With r²SCAN+rVV10, we obtain for a neutral P atom on N's site in clean AlN(0001)-2×2 with Al adatoms (1.00 nm² cell) (remark: this method missed its lab check) a segregation energy from the sixth atomic layer to the second atomic layer (negative if favourable) of -2.18 eV.